Within r²SCAN ΔSCF on r²SCAN+rVV10 geometries, a surface Ta atom (bonded to 5 N, and to C of the adsorbate; 0.6 Å below the adsorbate-free surface's top heavy atom; one of 2 alike) beside reacted CF2 (split into C (on N and Ta) and 2 × F (on Ta)) on bare cubic TaN(100), distorted (coverage 0.65 per nm²) (remark: its lab check passed, but had no case like this; the thin slab distorts; the surface is metastable, as it has a lower form; the slab is probably too thin, so it may be 0.4 eV off; its calibration, in a metal, may not carry over; other products may be lower) is found to have a Ta 4f7/2 core-level binding energy (CLBE, Fermi-level reference, aligned to one measured peak) of 24.05 eV.

A Hf atom (bonded to 5 O at 1.98 to 2.25 Å; 2.0 Å from the defect's centre; 2.7 Å into the amorphous HfO2 from the SiO2/HfO2 interface nearest the channel's upper face) at an O vacancy (charge 0; 3.5 Å into the amorphous HfO2 from the SiO2/HfO2 interface nearest the channel's upper face) in a stack of HfO₂ on Si(001) with an interfacial SiO₂ layer was studied in HSE06 (remark: one small model of the interface), where its ground-state intrinsic atomic orbital charge q_IAO of Hf equals 1.22 e.

A substitutional chlorine impurity at the oxygen site neighboring interstitial fluorine (Cl_O–Fᵢ) in monoclinic ZrO₂ (charge +1, spin 1/2, on the O site with 3 Zr at a mean 2.09 Å, about C1 symmetry, nucleus: O with 3 Zr at 2.04 to 2.14 Å, 2.57 Å from the atom with the most spin) was studied in HSE06 (remark: this charge is never the stable one), where its ¹⁷O A-tensor eigenvalue of smallest magnitude equals -1.87 MHz, its intermediate-magnitude principal value of the ¹⁷O hyperfine tensor equals -1.91 MHz, its ¹⁷O HFC principal value Aii (greatest in magnitude) equals -14.1 MHz and its core contribution to the ¹⁷O Fermi contact term equals 3.17 MHz.

Within r²SCAN+rVV10, single layer Pb₂STe of SnS type (upper: Pb and S, lower: Pb and Te) (zero polar displacement, variable-cell relaxed) (remark: not checked against measurements) is found to have a total energy minus that of the polar form of 53.53 meV per 4-atom cell.

A C atom (bonded to H, 2 C and Ru; C-C 1.42 Å, C-Ru 2.20 Å; one of 6 alike) of intact adsorbed (benzene)(1,3-cyclohexadiene)ruthenium on bare Co(0001) (coverage 1.19 per nm²) was studied in PBEsol ΔSCF on r²SCAN+rVV10 geometries (remark: not checked against measurements; partly dissociated, with a bond stretched by over 18%; a charge-transfer final state, so the main line may lie higher), where its core-level C 1s binding-energy shift (relative to C bonded to H, 2 C and Ru in gaseous Ru(C6H6)(chd), a mean over 6 such atoms, after adding the adsorbate-free surface's work function) equals -0.22 eV.

Within harmonic transition-state theory on RPBE//rev-vdW-DF2, CH₂CC(a) → CH₂(a) + C2(a) at the Al-terminated Ni₂Al₃(10-11) surface is found to have a log10 k_fwd (s⁻¹) at 200 °C of 0.3, a log10 k_fwd (s⁻¹) at 300 °C of 2.6, a log10 k_fwd (s⁻¹) at 400 °C of 4.2 and a log10 of the reverse rate constant in s⁻¹ at 300 °C, per site at unit coverages of 3.3.

TiAl3 (I4/mmm) (D022 structure, in tension along [001], other stresses relaxed) was studied in r2SCAN (remark: past the first instability in r2SCAN), where its min. Ti-Al distance at max. stress (neighbors defined at zero strain) equals 2.66 Å, its maximum Ti–Al bond length at peak stress (bonds as defined in the unstrained crystal) equals 3.31 Å, its d_min(Al–Al) at peak stress (neighbor pairs of the unstrained lattice) equals 2.66 Å and its d_max(Al–Al) at peak stress over the neighbour pairs of the undeformed lattice equals 3.31 Å.

Al on Si sites of the (131) twin boundary in the C54 polymorph of TiSi₂ (2.74 solute atoms per nm², axes named a < b < c) was studied in LAK + Landauer transport (remark: the same calculation in r2SCAN missed its lab check on pure metals' clean boundaries; may not be converged), where its ΔγGB (specific resistance change from the clean GB) equals -0.36 fΩ m², its specific resistance equals 1.55 fΩ m², its average electron reflection coefficient equals 49.4 % and its Landauer G/A equals 0.3181 ×10¹⁵ S/m².

cobalt interstitial in amorphous GeS₂ (lowest-energy site per supercell, averaged over supercells) was studied in HSE06 on r²SCAN geometries (remark: not checked against measurements; a learned potential made the glass; the guest binds to a flaw of the glass in some cells; charge or spin leaves the guest in some cells), where its trap level Et − Ev (+2/+1) equals 0.16 eV and its trap level Et − Ev (+1/0) equals 0.44 eV.

Within RPBE//r²SCAN+rVV10, the etch step (*N)SiF3 + HF(g) + HF(g) → *NH + HF(g) + SiF4(g) (HF breaking the last Si-N back bond, with a second HF as the proton's relay; once the site has reacted with 2 HF) on amorphous Si3N4 with 4.3 NH2 and 4.3 NH per nm² (at the Si that starts bonded to F at 1.57, F at 1.58, F at 1.59 and N at 1.68 Å, whose 1.68 Å bond breaks, 1.16 nm² cell) (remark: not checked against measurements; one patch of a glass that a learned potential made; one site of one small amorphous model; the reference surface relaxed to a lower form; the surface is metastable, as it has a lower form) is found to have a ΔE_rxn (separated reactants → separated products, best site found) of -1.40 eV.

an unsupported 6-cation-layer HfO₂ (111) slab cleaved from the monoclinic P21/c phase (unpassivated, 1 La on Hf sites plus 1 interstitial H per 49 Å² surface cell, dopants in the top cation layer) was studied in one-shot HSE06 on r²SCAN+rVV10 orbitals and geometries (remark: the same calculation in r2SCAN+rVV10 missed its lab check), where its E_seg vs. slab center (negative favors segregation) equals -2.940 eV per La.

Ge(OH)–OGeOH + H₃O⁺(aq) (Ge–O acid hydrolysis, GeO cluster model) (plus 3 explicit H2O, etchant conc. 1 M, proceeding associatively) was studied in ωB97M-V/C-PCM//B3LYP-D4 (remark: this method missed its lab check; the change with temperature is unreliable), where its log10 of the Eyring rate constant per bond (s⁻¹) at 80 °C and 1 M etchant equals 6.1 and its log10 of the Eyring rate constant per bond (s⁻¹) at 160 °C and 1 M etchant equals 5.4.

Within r2SCAN, diffusion of the Be_Al-V_Al complex in theta-Al₂O₃ (C2/m) (path: the lowest for long-range travel along one line, charge -4) (remark: the pair may not be bound; not checked against measurements) is found to have a migration energy of 2.17 eV.

Within r²SCAN on r²SCAN+rVV10 geometries, a vacuum-separated HfO₂ (100) slab containing 6 cation planes and constructed from the cubic structure (space group Fm-3m) (H₂O uptake: 1 per 25 Å² per face) (remark: not checked against measurements; the film left that phase as it relaxed, and what it became depends on the search; sensitive to the arrangement of H) is found to have an abs(E_vac(top face) − E_vac(bottom face)) of 0.00 eV.

Within r²SCAN+rVV10, a lone Sb adatom on TiN(111) with a complete NH adlayer where the next N atoms would sit (remark: it has partly or wholly broken a bond of the surface; an idealized termination) is found to have a minimum adatom–H distance in the ground-state adsorption geometry of 1.74 Å, a zad − z_top(clean) at the lowest-energy site of 1.05 Å, a Bader partial charge at the energetically preferred site of 0.64 e and an absolute value of the Hirshfeld-projected spin moment on the adatom, most stable site of 0.38 μB.

Within RPBE ΔSCF on r²SCAN+rVV10 geometries, a Cl atom (bonded to Ga, and to Ir of the surface) of intact adsorbed GaCl3 on Ir(111), with a quarter layer of O in fcc hollows (2×2) (coverage 0.98 per nm²) (remark: its lab check passed, but had no case like this; at best metastable, as a reacted form is lower) is found to have a Cl 2p3/2 core-level binding energy (CLBE, Fermi-level reference, aligned to one measured peak) of 198.58 eV.

Within transition-state theory on RPBE with r²SCAN+rVV10's prefactor, an isolated Al adatom on Mo(110) under 3% biaxial compressive strain (remark: not checked against measurements) is found to have a per-path rate constant for hopping in the lowest-barrier direction at 25 °C of 200000 s⁻¹, a per-path rate constant for hopping in the lowest-barrier direction at 100 °C of 6e+06 s⁻¹, a per-path rate constant for hopping in the lowest-barrier direction at 250 °C of 2.9e+08 s⁻¹ and a per-path rate constant for hopping in the lowest-barrier direction at 400 °C of 2.5e+09 s⁻¹.

Within HSE06-D3(BJ)//r²SCAN+rVV10, the reaction Sr(OiPr)2* → Sr vacancy + Sr(OiPr)2(g) at a top Sr atom (originally bonded to 7 F) on SrF2(111) (1.29 nm² cell) (remark: not checked against measurements) is found to have an etch product desorption energy of 6.85 eV.

Within r²SCAN+rVV10, the reaction N2H4(g) + Cl* → N2H3* + HCl(g) (exchange with a surface group; the molecule's H atom bonds to the surface group's Cl atom, and the rest of the molecule stays on the surface) at a surface Ga atom on otherwise clean GaN(11-20) (a neighbouring N bears H, 1.14 nm² cell) (remark: its k-points omit Γ, so the gap may be too wide) is found to have an ε_HOMO of the starting slab relative to the vacuum level of -6.31 eV, a slab LUMO energy relative to vacuum before the reaction step of -3.51 eV, a top of the slab's occupied states referenced to vacuum after the step once any gaseous product has left of -5.23 eV and an energy of the slab's lowest unoccupied state relative to the vacuum level after reaction and removal of any gas-phase product of -2.38 eV.

Within rev-vdW-DF2, the reaction AlH(Cp)* → Al(Cp)* + H* on Al/Cu-terminated θ-CuAl2(101) (remark: this method puts whole depositions too far uphill) is found to have a ΔE_rxn (species adsorbed separately) of -0.19 eV.

A C atom (in C2H5; bonded to 2 H and C, and to Al of the surface) of the adsorbed product of the step ZnEt2 → ZnEt* + Et* on bare, unpassivated (10-10) AlN (at a coverage of 1.08/nm²) was studied in r²SCAN ΔSCF on r²SCAN+rVV10 geometries (remark: not checked against measurements; the product may have lower forms), where its core-level C 1s binding-energy shift relative to C bonded to 3 H and C in gaseous ZnEt2 equals -2.06 eV, its initial-state part of the C 1s shift (relative to C bonded to 3 H and C in gaseous ZnEt2) equals -0.26 eV and its relaxation (final-state) contribution to the C 1s core-level shift relative to C bonded to 3 H and C in gaseous Zn(C2H5)2 equals -1.80 eV.

Within r²SCAN+rVV10, layered hexagonal (held flat) AlN with P on 4.17% of the anion sites (stress-free, Al48P2N46 cell) is found to have a mean atomic charge of Al from Bader analysis of 2.52 e, a mean atomic charge of N from Bader analysis of -2.52 e and a mean atomic charge of P from Bader analysis of -2.48 e.

An O atom (bonded to 3 In and 1 Zn; 2.78 Å from the defect) at interstitial H (charge -1; as a hydroxyl; nearest metals In at 2.4 Å, In at 2.6 Å, Zn at 2.6 Å, Zn at 2.8 Å and Ga at 2.9 Å) in a-InGaZnO₄ (cooling rate 270 K/ps) was studied in LAK on r²SCAN geometries (remark: such values missed their lab check; a learned potential made the glass; it may ionize in a larger cell; metals trap two of the electrons, and in HSE06 such forms are almost never as stable as charge +1; includes a lasting rearrangement of the glass), where its NQCC C_Q for ¹⁷O equals 3.38 MHz.

Within G0W0@ωB97X-D3(BJ)//ωB97X-D3(BJ), gaseous AsO (name: arsenic monoxide) (remark: not checked against measurements) is found to have a BE of occupied level 7 (levels counted from the highest, degeneracies grouped) of 29.6 eV.

A metal with a share of the trapped electrons at interstitial H (charge -1; with two electrons trapped on metals) in amorphous In-Zn oxide (In:Zn = 1:1) was studied in r²SCAN ΔSCF (remark: not checked against measurements; a learned potential made the glass; most sites may ionize in a larger cell; some sites aren't minima in HSE06; most sites include a lasting rearrangement of the glass; most sites are probably less stable than at charge +1), where its In 3d binding energy shift scatter (1σ, 38 sites where the selected atom is In) equals 0.27 eV.

rock salt ZnO with Mn on 16.7% of the cation sites (stress-free, one quasi-random Zn40Mn8O48 cell) was studied in LDA (remark: the same calculation in r2SCAN+rVV10 missed its lab check; a structure has almost no gap, so the k-mesh may be too coarse), where its energy relative to the wurtzite phase equals 185.8 meV per formula unit.

Within r²SCAN+rVV10, the etch step (*O)3Si(CH3) + HF(g) + HF(g) → (*O)3SiF + CH4(g) + HF(g) (HF replacing CH3, with a second HF as the proton's relay) on α-cristobalite SiO₂(101) surface with 4.9 Si-CH₃ groups per nm² (1.63 nm² surface cell) (remark: charges from the smooth valence density) is found to have a QTAIM charge of the reacting Si atom in the transition state of 3.18 e and a QTAIM charge of the reacting C atom in the transition state of -0.70 e.

An ordered monolayer of the thiol C11H24OS (R-SH → RS* + H*, R = 11-hydroxyundecyl, H* on a surface anion) on unpassivated (10-10) face of wurtzite ZnO (packing density 3.98 molecules/nm², 2 per supercell) was studied in BEEF-vdW on rev-vdW-DF2 geometries (remark: this kind of calculation missed its lab check; such changes were mostly too negative), where its coating-induced work function change Δφ from the vacuum level shift under flat-band conditions equals -0.81 eV.

Within RPBE//rev-vdW-DF2, the Al₃Ta(110) surface reaction TaI₅* → TaI₄* + I* (Al-terminated slab, 17.2 at./nm² of preadsorbed Al) (surface cell area 1.4 nm²) is found to have an energy of the activated complex relative to the reactant in the gas phase of -0.33 eV and a ΔETS relative to the clean surface (gas-phase reference for both) of 0.50 eV.

Within r2SCAN, hexagonal HfB₂ (P6/mmm) (structure type AlB₂, tensile axis ∥ [0001], other σij = 0) is found to have a Hf-B bond length (most elongated bond of this type) under a tensile strain of 0% of 2.512 Å, a Hf-B bond length (most elongated bond of this type) under a tensile strain of 1% of 2.522 Å, a Hf-B bond length (most elongated bond of this type) under a tensile strain of 2.5% of 2.537 Å, a Hf-B bond length (most elongated bond of this type) under a tensile strain of 5% of 2.563 Å, a Hf-B bond length (most elongated bond of this type) under a tensile strain of 7.5% of 2.590 Å and a Hf-B bond length (most elongated bond of this type) under a tensile strain of 10% of 2.618 Å.

tetragonal (P42/nmc) ZrO2 with La on 3.12% of the cation sites and V on 3.12% of the cation sites (stress-free, one quasi-random Zr30LaVO64 cell) was studied in r²SCAN+rVV10, where its ⟨Z*⟩ of La equals 4.27 e, its ⟨Z*⟩ of Zr equals 5.46 e, its ⟨Z*⟩ of V equals 4.76 e and its ⟨Z*⟩ of O equals -2.70 e.

Within optB88-vdW//rev-vdW-DF2, the reaction SiBrI* → SiBr* + I* on Sc/Si-terminated ScSi(010) (axes c < a < b) (remark: the same calculation in rev-vdW-DF2 missed its lab check; no saddle was found on the path; further bonds break past the saddle) is found to have a maximum energy along the proposed reaction path, relative to the adsorbed reactant of 0.16 eV.